Q: What does r²SCAN+rVV10 give for Fe3TaSe5 in P21?
A: The theoretical density is 6.07 g/cm³, the energy relative to competing phases is 52 meV/atom and the cohesive energy per atom is 4.58 eV/atom.

Task: estimate the r2SCAN meta-GGA result for Mo7C2 in P21.
Answer: ΔH_f 0.0 eV/atom

Task: estimate the r2SCAN meta-GGA result for YMgFeCo3 in R3m.
Answer: mean atomic volume 15 Å^3/atom

Q: What does r²SCAN+DMFT at 600 K with a fixed double counting, paramagnetic give for half-Heusler FeNiSb (double counting: fixed, bands: r2scan, kelvin: 600)?
A: The energy gap from paramagnetic DMFT is 0.0 eV, the DMFT long-time local moment along one axis in the paramagnetic state, maximum over sites is 2.61 Bohr magnetons and the largest DMFT instantaneous local moment m_inst along the spin quantisation axis is 2.80 Bohr magnetons.

Task: estimate the the learned potential PET-MAD, at its own relaxed structure and not DFT's result for Ba3WP4 in Pnma.
Answer: equilibrium volume predicted by a machine-learned interatomic potential 29.60 Å^3/atom, formation energy ΔE_f with structures relaxed and evaluated by a machine-learned interatomic potential -1.113 eV/atom and MLIP energy above competing phases (MLIP-relaxed structures) -63 meV/atom

Task: estimate the r2SCAN meta-GGA result for FeCoAl4 in P4/mmm.
Answer: magnetization M 0.0 Bohr magnetons per atom

Task: estimate the r²SCAN+rVV10 result for CdSn5Sb2 in I-42m.
Answer: ΔH_f 0.1 eV/atom

Q: What does r2SCAN meta-GGA give for TaMn2AlC2 in P63/mmc?
A: The mean atomic volume is 11 Å^3/atom.